First-principles data

With r²SCAN+rVV10, we obtain for Ti(0001) on MoN(10−11) an interfacial separation of 1.42 Å.
Calculations on Rh(001) on WO3(−101) with r²SCAN+rVV10 yield an interfacial separation of 1.58 Å.
With r²SCAN+rVV10, we obtain for V(110) on MgF2(100) an interfacial separation of 1.87 Å.
Calculations on Ir(001) on LaAlO3(10−10) (rhombohedral perovskite structure) with r²SCAN+rVV10 yield an interfacial separation of 1.59 Å.
With r²SCAN+rVV10, we obtain for Al(111) on MoO2(010) (tugarinovite structure) an interfacial separation of 1.27 Å.
Calculations on Re(0001) on rutile-type TiO2(100) with r²SCAN+rVV10 yield an interfacial separation of 1.32 Å.
Calculations on Ir(111) on Ti2N(110) with r²SCAN+rVV10 yield an interfacial separation of 1.72 Å.
Calculations on Be(0001) on N-terminated Ta2N(11−21) with r²SCAN+rVV10 yield an interfacial separation of 1.05 Å.
Calculations on Rh(111) on LaAlO3(10−14) with r²SCAN+rVV10 yield an interfacial separation of 1.96 Å.
With r²SCAN+rVV10, we obtain for Mo(110) on B-terminated TaB2(0001) an interfacial separation of 1.90 Å.
Calculations on Cu(111) on YAlO3(100) (orthorhombic perovskite structure) with r²SCAN+rVV10 yield an interfacial separation of 2.03 Å.
With r²SCAN+rVV10, we obtain for Pt(001) on NaCl(001) an interfacial separation of 2.66 Å.
With r²SCAN+rVV10, we obtain for Li(110) on ScN(001) an interfacial separation of 2.34 Å.
Calculations on Pt3Sn(111) on anatase-type TiO2(101) with r²SCAN+rVV10 yield an interfacial separation of 2.04 Å.
Calculations on Ru(0001) on BaO(110) with r²SCAN+rVV10 yield an interfacial separation of 2.18 Å.
With r²SCAN+rVV10, we obtain for Pd(001) on layered boron nitride-type BN(0001) an interfacial separation of 2.73 Å.
With r²SCAN+rVV10, we obtain for TiN(001) on Sc2Si2O7(111) an interfacial separation of 2.03 Å.
Calculations on V(110) on Ta2O5(100) with r²SCAN+rVV10 yield an interfacial separation of 1.20 Å.
Calculations on Au(111) on HfC(110) with r²SCAN+rVV10 yield an interfacial separation of 2.23 Å.
Calculations on Tl(0001) on SnO2-terminated BaSnO3(001) with r²SCAN+rVV10 yield an interfacial separation of 2.44 Å.
Calculations on Ru(0001) on HfGeO4(001) with r²SCAN+rVV10 yield an interfacial separation of 1.49 Å.
Calculations on Rh(001) on brookite-type TiO2(110) with r²SCAN+rVV10 yield an interfacial separation of 1.70 Å.
With r²SCAN+rVV10, we obtain for Bi(0001) on Li2O(111) an interfacial separation of 2.90 Å.
With r²SCAN+rVV10, we obtain for CuZn(110) on Ta2O5(110) an interfacial separation of 2.14 Å.